Formula; Space group; Theory; Result; lab value
Li2TcCl6; P-31m; r²SCAN; Cl Bader charge -0.60 e; -
Hg2S; Pnma; r2SCAN+rVV10; calculated electronic band gap 0.8 eV; -
sodium yttrium oxide (NaYO2); P3m1; r2SCAN+rVV10; formation energy per atom -3.1 eV per atom; -
titanium(III) chloride (TiCl3); Cc; r2SCAN+U+rVV10; magnetization M 0.0 Bohr magnetons per atom; -
Rb2LiAlF6; Fm-3m; r²SCAN; "ρ 4.02 g/cc; signed distance to the hull of all other phases (positive above) 20 meV/atom; cohesive energy of the solid 4.63 eV per atom"; -
Cs2AuSn; P-42m; r²SCAN; magnetization M 0.0 Bohr magnetons per atom; -
Ag2BaS2; P-3m1; r2SCAN+rVV10; formation energy per atom -1.1 eV per atom; -
U4Ge2C3; P4/mmm; GGA-PBE; "max. atomic moment 2.18 μ_B; volume magnetization μ_0M 0.00 T; absolute DOS spin polarization at E_F 0.0 %; magnetic energy difference ΔE = E_other − E_FM (lowest-energy other order) -14.9 meV per magnetic atom"; -
Th2N2Te; I4/mmm; optB86b-vdW; ρ 9.46 g/cc; density = 9.44 g/cm³ ((Na0.25Bi0.75)2O2Cl type, X-ray density)
lithium hexafluorophosphate (LiPF6); P-31c; r2SCAN0; calculated electronic band gap 12.5 eV; -
LiGeN2; Pna21; HSE; magnetization M 0.2 Bohr magnetons per atom; -
SnRuS; P21/c; GGA-PBE; magnetization M 0.0 Bohr magnetons per atom; -
Rh3Ga; Pm-3m; r²SCAN; cell volume per atom 14 Å^3/atom; -
Ba2B6O11; Fdd2; r²SCAN; r2SCAN-calculated ε_inf 2.90; -
BaSn3S4; Pm; r2SCAN+rVV10; "ρ 4.96 g/cc; signed distance to the hull of all other phases (positive above) 36 meV/atom; cohesive energy of the solid 4.11 eV per atom"; -
ferrous sulfide (FeS); P321; HSE; magnetization M 0.0 Bohr magnetons per atom; -
LaHg3; P63/mmc; GGA-PBE; "ρ 11.56 g/cc; signed distance to the hull of all other phases (positive above) -71 meV/atom; cohesive energy of the solid 1.64 eV per atom; density of states at the Fermi energy 0.70 per eV per atom"; density = 12.3 g/cm³ (Ni3Sn type, hexagonal, X-ray density, calculated from measured cell)
Hf9Re3PtSi; P63/mmc; r²SCAN; magnetization M 0.0 Bohr magnetons per atom; -
KSrNbTcO6; F-43m; HSE; cell volume per atom 12 Å^3/atom; -
CsNa2FeAs2; C2/m; r²SCAN; formation energy per atom -0.4 eV per atom; -
γ-manganese(III) oxyhydroxide; -; r2SCAN+U; "ρ 4.28 g/cc; signed distance to the hull of all other phases (positive above) -23 meV/atom"; density = 4.3 g/cm³ (manganite (γ))
LaMgIrSi2; P4/nmm; GGA-PBE; "ρ 7.07 g/cc; cohesive energy of the solid 5.20 eV per atom; density of states at the Fermi energy 0.22 per eV per atom"; -
Sr3CdCl8; R-3m; vdW-DF3-opt2; formation energy per atom -2.3 eV per atom; -
iron(II) chloride (FeCl2); C2/m; r2SCAN+U; "ρ 3.06 g/cc; signed distance to the hull of all other phases (positive above) -245 meV/atom"; FeCl2 (hexagonal, R-3m): density = 3.16 g/cm³ (298 K)
NaYZrS4; Imma; r²SCAN; calculated electronic band gap 1.6 eV; -
FeBe2; Fd-3m; GGA-PBE; formation energy per atom -0.3 eV per atom; -
PaUTiO6; P-1; r²SCAN; magnetization M 0.3 Bohr magnetons per atom; -
NiPtAl3; P3m1; r²SCAN; magnetization M 0.0 Bohr magnetons per atom; -
chalcopyrite lithium selenogallate; -; DD-RSH-CAM with spin-orbit coupling; calculated DD-RSH-CAM minimum direct gap minus fundamental gap 0.00 eV; -
Rh4CuGa3; Im-3m; r²SCAN; magnetization M 0.0 Bohr magnetons per atom; -
BaZn(CO3)2; I-42d; r2SCANh; formation energy per atom -2.0 eV per atom; -
Pb3SiO5; P21; GGA-PBE; "ρ 7.73 g/cc; signed distance to the hull of all other phases (positive above) 10 meV/atom; cohesive energy of the solid 4.91 eV per atom"; -